Calculated properties

Task: estimate the hybrid DFT (HSE06) result for Co3NiFe4 (Im-3m).
Answer: volume 12 A^3/atom

Q: What does PET-OMat-S (machine-learned potential) give for ordered Ga0.5Al0.5N (R-3m) (+1.6% strain applied along the [11-20] axis)?
A: The total energy per atom referenced to zero strain is 2.777 meV per atom and the uniaxial stress σ (positive in tension) is 5.986 GPa.

Task: estimate the PBEsol+D3 result for MgZn2SSe2 (I-4m2).
Answer: calculated band-gap energy 1.8 eV

Task: estimate the GFN1-xTB (tight binding) result for In6NP2As3 (P3m1).
Answer: bulk modulus B 58 GPa

Task: estimate the PET-OMAD-S (machine-learned potential) result for BaSn2S3 (I4/mmm) (remark: without LO-TO splitting).
Answer: highest Γ-point phonon frequency 223 cm-1

Task: estimate the hybrid DFT (HSE06) result for Fe2Ga2Ge (P-3m1) (remark: not the ground state).
Answer: calculated band-gap energy 0.0 eV

Task: estimate the DFT (r2SCAN) result for CoRu3Ni4 (P4/mmm) (remark: doubtful: the cell isn't fully relaxed).
Answer: bulk modulus B 247 GPa

Task: estimate the DFT (LDA) result for CsCdHgGaSe4 (C2) (remark: doubtful: it includes the strain energy of another functional's geometry).
Answer: ΔH_mix relative to CsHg2GaSe4 (I222) and CsCd2GaSe4 (I222) 11.64 meV per atom